Compound & Symmetry & Method & Smallest direct gap from quasiparticle self-consistent GW [eV] & expt. \\
\hline
In2SnTe & I-42d & QSGW & 0.32 & - \\
tetragonal MgHgSn$_2$As$_4$ (magnesium mercury tin arsenide) & I$\bar{4}$ & QSGW & 0.56 & - \\
zinc-blende InP & F-43m & QSGW & 1.61 & band gap = 1.3 eV (p-type) \\